Simulation summary

Compound	Symmetry	Case	Theory	Remark	Result
conversion of gaseous TiF4 + Si2Cl6 + 5 H2 into solid TiSi2 and gaseous 6 HCl + 4 HF	-	-	ωB97M(2) with measured sublimation enthalpies and rev-vdW-DF2's formation energy of the solid	the same calculation in ωB97M-V missed its lab check	reaction enthalpy at 298 K 7.62 eV
Er-for-Al substitution at the (11-20) 180° domain wall of wurtzite-structure AlN	-	the armchair inversion boundary, charge 0, one defect per 107 Å² of wall	r²SCAN+rVV10	-	shortest bond of Er (at its best place at the wall) 2.14 Å; Bader charge of Er (at its best place at the wall) 1.90 e; shortest bond of Er (in its preferred domain) 2.14 Å; Bader charge of Er (in its preferred domain) 1.89 e
a-GaZnO (Ga:Zn = 1:5)	-	mean spectrum of 8 random O atoms, defect-free, quenched sample 1, 1 eV broadening, energy scale calibrated to ZnO's measured peak	r²SCAN with half a core hole	not checked against measurements; a learned potential made the glass	peak cross-section of the O K-edge absorption (1st of 2 peaks) 1.10 Mb; peak cross-section of the O K-edge absorption (2nd of 2 peaks) 1.22 Mb
fluorinated monoclinic ZrO2(-111), with 18.0 F per nm²	-	ligand transfer F* + BBr3 → Br* + BFBr2, which hands Br to a top Zr atom (originally bonded to 5 F and 3 O), 1.33 nm² cell	RPBE//r²SCAN+rVV10	r2SCAN+rVV10 missed its lab check on barriers; a higher saddle may lie on the way; the starting site has a lower form; the surface is metastable, as it has a lower form	activation barrier (from the adsorbed state) 1.19 eV; transition-state energy (relative to the separated reactants) 1.56 eV; reverse barrier (from an intermediate) 0.01 eV
a-InZnO (In:Zn = 2:1)	-	In atom (bonded to 5 O; to 6 O without the defect; 2.86 Å from the defect) at interstitial H (charge +1; as a hydroxyl; nearest metals Zn at 2.4 Å, In at 2.8 Å, In at 2.8 Å, In at 2.9 Å and In at 3.2 Å)	HSE06 on r²SCAN geometries	such values missed their lab check, which had only other elements; a learned potential made the glass	quadrupole coupling C_Q of ¹¹⁵In -284 MHz
interstitial-type O defect near the boundary of a SiO2 layer on Si3N4	-	1.5 Å into the amorphous Si3N4 from interface 2, bonded to 3 Si at charge +2, bonded to 2 Si at charge -2	TASK	one site in one model; one charge is only metastable; the glass itself may hold the carrier; includes a wider rearrangement of the stack; the defect moves or rebonds away from this site; the same calculation in HSE06 missed its lab check	transition level above valence band of amorphous Si3N4 (+2/+1) -0.64 eV; transition level above valence band of amorphous Si3N4 (+1/0) -0.26 eV
quartz (silicon(IV) oxide)	P3221	carbon-aluminum pair (CSi–AlSi), net spin 1 μB at charge 0 and 0 μB at charge -1	DFT-HSE06	the carrier changes its orbital on the way; one vibration describes it poorly; such barriers missed their lab check, and real ones can be far lower	Marcus capture barrier (hole capture at charge -1) 0.00 eV
a-GaZnO (Ga:Zn = 1:2)	-	Ga atom (bonded to 4 O; 3.38 Å from the defect) at an O vacancy holding two H (charge +2; as one H on metal and a hydroxyl; the missing O was bonded to 1 Ga and 3 Zn; nearest metals Zn at 1.7 Å, Zn at 2.0 Å, Zn at 2.9 Å, Ga at 3.0 Å and Zn at 3.1 Å)	DFT-r2SCAN	such values missed their lab check; a learned potential made the glass; includes a lasting rearrangement of the glass	quadrupole coupling C_Q of ⁷¹Ga 16.1 MHz; field-gradient asymmetry η 0.45